{"formula": "alpha-Al2O3", "sg": "R-3c", "case": "no spin", "experiment": "Al2O3 (corundum, R-3c): cohesive energy = 731 kcal/mol; Al2O3 (α, R-3c): density = 3.97 g/cm³ (theoretical density)", "xc": "DFT-r2SCAN", "density [g/cm³]": 3.98, "cohesive energy [eV/atom]": 6.45}
{"formula": "orthorhombic CaLu2O4", "sg": "No. 62", "xc": "DFT-r2SCAN", "energy of formation [eV per atom]": -3.63}
{"formula": "monoclinic Ag16Se8Sn7Te16W", "sg": "No. 6", "xc": "r2SCAN+rVV10", "volume [Å³ per atom]": 30.7}
{"formula": "SrP2", "sg": "P21/c", "case": "(11-1) surface", "xc": "DFT-r2SCAN", "surface energy [J/m²]": 0.68}
{"formula": "Mg3ZnS4", "sg": "Pmn21", "xc": "r2SCAN+rVV10", "energy of formation [eV per atom]": -1.47}
{"formula": "HfTa2C2", "sg": "Immm", "xc": "DFT-PBEsol", "shear modulus [GPa]": 145, "Young's modulus [GPa]": 360}
{"formula": "A15 Nb3Rh", "case": "(100)-oriented surface", "xc": "the study of adsorption in BEEF-vdW (on RPBE's structures)", "spread of the adsorption energy of H over BEEF-vdW's ensemble [eV]": 0.05}
{"formula": "orthorhombic Mo16Ni31Sn", "sg": "No. 42", "xc": "DFT-r2SCAN", "volume [Å³ per atom]": 12.2}
{"formula": "pyrochlore cadmium pyroniobate", "case": "compare: mixture", "xc": "PBEsol against the same mixture relaxed again", "energy in PBEsol above the mixture of its competing phases [meV per atom]": 14}
{"formula": "rhombohedral SbSiTe3", "sg": "No. 148", "xc": "r2SCAN+rVV10", "energy of formation [eV per atom]": -0.14}
{"formula": "hexagonal yttrium disilicide", "case": "(10-11)-oriented surface", "xc": "DFT-r2SCAN", "remark": "on (10−11), N next to Si and Y, H to Si", "energy of NH3's fragments side by side in r2SCAN [eV]": -0.32}
{"formula": "tetragonal CuPr4S3", "sg": "No. 139", "xc": "DFT-r2SCAN", "remark": "4f moments left out", "net moment [μB per atom]": 0.00}
{"formula": "tetragonal As2Na2OTi2", "sg": "No. 139", "xc": "DFT-r2SCAN", "density [g/cm³]": 4.06, "energy above competing phases [meV/atom]": -37, "cohesive energy [eV/atom]": 4.31}
{"formula": "monoclinic SSe2Zn3", "sg": "No. 9", "case": "(010)-oriented surface", "xc": "RPBE", "adsorption energy of H by RPBE [eV]": 1.62}
{"formula": "orthorhombic AgAlMg", "sg": "No. 38", "case": "(010)-oriented surface", "xc": "DFT-r2SCAN", "work function [eV]": 4.24}
{"formula": "hexagonal Cd3P3Pr", "sg": "No. 194", "xc": "DFT-r2SCAN", "remark": "4f levels left out", "calculated band gap [eV]": 0.63}
{"formula": "orthorhombic LiPdZn4", "sg": "No. 63", "xc": "r2SCAN+rVV10", "net moment [μB per atom]": 0.00}
{"formula": "BaSr2O3", "sg": "P-3m1", "case": "K on Sr's site", "xc": "r2SCAN, against HSE06's band edges", "defect's acceptor level, above the valence-band top [eV]": 0.86, "defect's deepest level, from the nearer band edge [eV]": 0.86}
{"formula": "hexagonal Ge6HoMn6", "sg": "No. 191", "case": "(0001)-oriented surface", "xc": "DFT-r2SCAN", "surface energy [J/m²]": 1.61}
{"formula": "minrecordite (C2CaO6Zn)", "xc": "DFT-r2SCAN", "bulk modulus [GPa]": 106}
{"formula": "orthorhombic Ba3Bi7Pd2", "sg": "No. 65", "xc": "r2SCAN+rVV10", "energy of formation [eV per atom]": -0.67}
{"formula": "tetragonal PdPt8", "sg": "No. 139", "case": "(100)-oriented surface", "xc": "DFT-r2SCAN", "work function [eV]": 5.34}
{"formula": "FeB-type CuLa", "xc": "RPBE", "remark": "−2.55 eV on another face", "adsorption energy of N by RPBE [eV]": -1.98}
{"formula": "BaMg15Cd8Te8Se16", "sg": "P1", "xc": "HSEsol", "calculated band gap with spin-orbit coupling [eV]": 2.46, "density [g/cm³]": 4.40, "energy above competing phases [meV/atom]": 79}